Computed values

Compound  Case  Theory  Remark  Adiabatic ionization energy (the cation is rearranged) [eV]
gaseous Hf(CH2Ph)Cl2  name: (benzyl)dichlorohafnium  ωB97M-V//ωB97X-D3(BJ)  not checked against measurements  5.60